Crystal  System  Functional  Remark  Molecular adsorption energy (negative if bound) [eV]
Pt (111), bare  Mo(C6H6)2 adsorbed, 1.07 nm² cell  RPBE//r2SCAN+rVV10  not checked against measurements; crowded by its periodic images; its electronic state is in doubt; the adsorbed molecule has a nearly broken bond  0.15